Simulation summary

We ran PBE on trigonal ordered In₀.₅Ga₀.₅N (P3m1, trigonal) (-1.5% uniaxial deformation along [11̄00]) (remark: without LO-TO splitting) and found that its maximum zone-center phonon frequency (no LO-TO splitting) is 624 cm⁻¹. When CdPbSSe (R3m) is calculated with LDA (remark: without LO-TO splitting), the maximum zone-center phonon frequency (no LO-TO splitting) is 262 cm⁻¹. We ran PBE+D3(BJ) on rhombohedral BLiSe₂ (R3m, rhombohedral) (remark: without LO-TO splitting) and found that its maximum zone-center phonon frequency (no LO-TO splitting) is 793 cm⁻¹. We ran LDA on tetragonal ordered CdS₀.₅Te₀.₅ (P4̄m2, tetragonal) (remark: without LO-TO splitting) and found that its maximum zone-center phonon frequency (no LO-TO splitting) is 245 cm⁻¹.